Computed values

formula & space group & method & magnetic moment [μB/atom] \\
\hline
CrAuAl$_2$ & P4/mmm & r²SCAN & 0.00 \\
C$_{12}$H$_8$CoN$_4$O$_2$ & P2$_1$/c & r2SCAN+rVV10 & 0.00 \\
MnCoAl$_2$ & P4/mmm & r²SCAN & 0.50 \\
La$_2$Si$_3$ & Cmcm & r²SCAN & 0.04 \\
ScPuSe2 & R-3m & r²SCAN & 1.42 \\
Hf$_3$Mn$_8$In & P3m1 & r²SCAN & 0.00 \\
Ba$_3$ZnO & Pm$\bar{3}$m & r2SCAN+rVV10 & 0.00 \\
BaSr$_3$Ca$_4$ & Immm & r²SCAN & 0.00 \\
Hf$_3$Cu$_5$ & P4/mmm & r²SCAN & 0.00 \\
SrLa$_5$Mg$_4$ & P4/mmm & r²SCAN & 0.00 \\
NaFe$_2$I$_8$ & C2/m & r2SCAN+U+rVV10 & 0.00 \\
CoIrCl$_6$ & P1 & r2SCAN+U+rVV10 & 0.25 \\
Eu5Cr2O12 & C2/m & r²SCAN & 1.74 \\
Fe2V2O7 & C2/m & r2SCAN+U & 0.00 \\
YbIrF7 & P21 & r²SCAN & 0.22 \\
Zr$_2$Fe & Pnma & r²SCAN & 0.00 \\